Simulation summary

We ran GGA-PBE on tetragonal AlTaO4 in I4_1md, no. 109 and found that its crystallographic density Dx is 7.098 g/cm³, its ⟨dNN⟩ is 1.919 Å, its lattice parameter a is 6.534 Å, its cell parameter along the c axis is 5.960 Å and its smallest separation between any aluminum atom and another atom is 1.901 Å. Experimentally, AlTaO4 (alumotantite, Pbcn) has a density of 7.47 g/cm³. We ran DFT-LDA on rutile SnO2 in P4_2/mnm, no. 136 (uniaxially strained by +1.5% along [001]) and found that its electron effective mass is 0.17 m0. Measurements on unstrained SnO2 (P42/mnm) find an electron mass of 0.3 m_e (density-of-states). When CaWO3 in Pm-3m is calculated with rSCAN, the electronic DOS in a window of about ±0.2 eV centered on the Fermi energy is 0.324 states/eV per atom. When PbTiS3 in R3m (+1% uniaxial strain along [11-20]) is calculated with DFT-LDA, the theoretical band gap is 0.00 eV.